Computed values

At the DFT-PBE level, GeSiO4 (space group P321) shows a formation energy of -2.1 eV/atom.